DFT results

When an O atom (bonded to 2 In and 1 Ga; 3.77 Å from the defect) at interstitial H (charge -1; as H on metal; nearest metals In at 1.7 Å, Ga at 1.9 Å, Ga at 2.9 Å, In at 3.4 Å and In at 3.5 Å) in non-crystalline InGaZnO4 is calculated with LAK on r²SCAN geometries (remark: such values missed their lab check; a learned potential made the glass; usually not the lowest form at this charge), the ¹⁷O C_Q is 5.92 MHz.